Calculated properties

Within r2SCAN, C interstitial migration in α-Al2O3 (path: the lowest for long-range travel, charge +4) (remark: depends on the cell's size; a rival form or path lies close; not checked against measurements) is found to have an activation volume for migration (positive when the barrier increases with pressure) of 4.0 Å^3, a biaxial strain sensitivity of the activation energy for migration, (001) plane, tension positive of -302 meV/%, a min. dE_m/dε over orientations (uniaxial stress ∥ [100], tensile ε > 0) of -195 meV/% and a largest (most positive) strain coefficient of the migration energy among orientations, under uniaxial tension along [100] of 5 meV/%.
Within r2SCAN, Cu interstitial migration in cubic Sc2O3 (space group Ia-3, cubic) (path: the lowest for long-range travel, charge +2) (remark: a rival form or path lies close; not checked against measurements) is found to have an activation volume for migration (positive when the barrier increases with pressure) of 1.9 Å^3.
Within HSE06, Ge migration by the interstitial mechanism in BN (space group F-43m) (path: the lowest for long-range travel, charge +2) (remark: a rival form or path lies close; not checked against measurements) is found to have an activation volume for migration (positive when the barrier increases with pressure) of 0.1 Å^3, a strain derivative of the migration barrier for biaxial strain in the (001) plane (tensile positive), minimum over orientations of -65 meV/%, a strain derivative of the migration barrier for biaxial strain in the (001) plane (tensile positive), maximum over orientations of 36 meV/%, a min. dE_m/dε over orientations (uniaxial stress ∥ [110], tensile ε > 0) of -355 meV/% and a largest (most positive) strain coefficient of the migration energy among orientations, under uniaxial tension along [110] of 290 meV/%.
Within PBEsol, As interstitial migration in zircon (ZrSiO4) (path: the lowest for long-range travel along one line, charge +3) (remark: a rival form or path lies close; not checked against measurements) is found to have an activation volume for migration (positive when the barrier increases with pressure) of -0.8 Å^3, a biaxial strain sensitivity of the activation energy for migration, (001) plane, tension positive of 35 meV/% and a dE_m/dε (uniaxial stress ∥ [100], tensile ε > 0) of 16 meV/%.
Ni interstitial migration in alpha-quartz GeO2 (space group P3_121, trigonal) (path: the lowest for long-range travel along one line, charge +2) was studied in r2SCAN (remark: a rival form or path lies close; not checked against measurements), where its activation volume for migration (positive when the barrier increases with pressure) equals 0.8 Å^3.
Ge migration by the interstitial mechanism in Cu2O (space group Pn-3m) (path: the lowest for long-range travel, charge +2) was studied in r2SCAN (remark: a rival form or path lies close; not checked against measurements), where its activation volume for migration (positive when the barrier increases with pressure) equals -7.3 Å^3, its strain derivative of the migration barrier for biaxial strain in the (001) plane (tensile positive), minimum over orientations equals 11 meV/%, its strain derivative of the migration barrier for biaxial strain in the (001) plane (tensile positive), maximum over orientations equals 21 meV/%, its min. dE_m/dε over orientations (uniaxial stress ∥ [110], tensile ε > 0) equals -20 meV/% and its largest (most positive) strain coefficient of the migration energy among orientations, under uniaxial tension along [110] equals 27 meV/%.
S interstitial migration in monoclinic ZrO2 (path: the lowest for long-range travel within one plane, charge +2) was studied in PBEsol (remark: a rival form or path lies close; not checked against measurements), where its activation volume for migration (positive when the barrier increases with pressure) equals 10.4 Å^3, its biaxial strain sensitivity of the activation energy for migration, (001) plane, tension positive equals -61 meV/% and its dE_m/dε (uniaxial stress ∥ [100], tensile ε > 0) equals 37 meV/%.
P interstitial migration in cubic BAs (path: the lowest for long-range travel, charge +1) was studied in PBEsol (remark: a rival form or path lies close; not checked against measurements), where its activation volume for migration (positive when the barrier increases with pressure) equals -5.2 Å^3, its strain derivative of the migration barrier for biaxial strain in the (001) plane (tensile positive), minimum over orientations equals 25 meV/%, its strain derivative of the migration barrier for biaxial strain in the (001) plane (tensile positive), maximum over orientations equals 125 meV/%, its min. dE_m/dε over orientations (uniaxial stress ∥ [110], tensile ε > 0) equals -105 meV/% and its largest (most positive) strain coefficient of the migration energy among orientations, under uniaxial tension along [110] equals 129 meV/%.
Within r2SCAN, Be interstitial migration in bixbyite Y2O3 (path: the lowest for long-range travel, charge +2) (remark: a rival form or path lies close; not checked against measurements) is found to have an activation volume for migration (positive when the barrier increases with pressure) of -5.9 Å^3, a strain derivative of the migration barrier for biaxial strain in the (001) plane (tensile positive), minimum over orientations of -14 meV/%, a strain derivative of the migration barrier for biaxial strain in the (001) plane (tensile positive), maximum over orientations of 101 meV/%, a min. dE_m/dε over orientations (uniaxial stress ∥ [110], tensile ε > 0) of -12 meV/% and a largest (most positive) strain coefficient of the migration energy among orientations, under uniaxial tension along [110] of 89 meV/%.
Migration of the N(O)–V(O) pair in wurtzite BeO (path: the lowest for long-range travel within one plane, charge -1) was studied in HSE06 (remark: a rival form or path lies close; not checked against measurements), where its activation volume for migration (positive when the barrier increases with pressure) equals 4.6 Å^3, its biaxial strain sensitivity of the activation energy for migration, (001) plane, tension positive equals -140 meV/%, its min. dE_m/dε over orientations (uniaxial stress ∥ [100], tensile ε > 0) equals -84 meV/% and its largest (most positive) strain coefficient of the migration energy among orientations, under uniaxial tension along [100] equals 10 meV/%.
Nb migration by the vacancy mechanism in rock-salt ZrN (space group Fm-3m) (path: the lowest for long-range travel, on Zr's site, paired with a vacancy of Zr) was studied in RPBE (remark: a rival form or path lies close; not checked against measurements), where its activation volume for migration (positive when the barrier increases with pressure) equals 8.7 Å^3, its strain derivative of the migration barrier for biaxial strain in the (001) plane (tensile positive), minimum over orientations equals -323 meV/%, its strain derivative of the migration barrier for biaxial strain in the (001) plane (tensile positive), maximum over orientations equals -140 meV/%, its min. dE_m/dε over orientations (uniaxial stress ∥ [100], tensile ε > 0) equals -133 meV/% and its largest (most positive) strain coefficient of the migration energy among orientations, under uniaxial tension along [100] equals 18 meV/%.
Zr interstitial migration in β-SiC (path: the lowest for long-range travel, charge +2) was studied in PBEsol (remark: a change of spin could lower the barrier; a rival form or path lies close; not checked against measurements), where its activation volume for migration (positive when the barrier increases with pressure) equals 2.2 Å^3, its strain derivative of the migration barrier for biaxial strain in the (001) plane (tensile positive), minimum over orientations equals -45 meV/%, its strain derivative of the migration barrier for biaxial strain in the (001) plane (tensile positive), maximum over orientations equals -32 meV/%, its min. dE_m/dε over orientations (uniaxial stress ∥ [110], tensile ε > 0) equals -79 meV/% and its largest (most positive) strain coefficient of the migration energy among orientations, under uniaxial tension along [110] equals 43 meV/%.
Ar interstitial migration in In1 P1 (path: the lowest for long-range travel, charge 0) was studied in HSE06 (remark: a rival form or path lies close; the same calculation in r2SCAN missed its lab check), where its activation volume for migration (positive when the barrier increases with pressure) equals 5.5 Å^3, its strain derivative of the migration barrier for biaxial strain in the (001) plane (tensile positive), minimum over orientations equals -44 meV/%, its strain derivative of the migration barrier for biaxial strain in the (001) plane (tensile positive), maximum over orientations equals -11 meV/%, its min. dE_m/dε over orientations (uniaxial stress ∥ [110], tensile ε > 0) equals -60 meV/% and its largest (most positive) strain coefficient of the migration energy among orientations, under uniaxial tension along [110] equals 28 meV/%.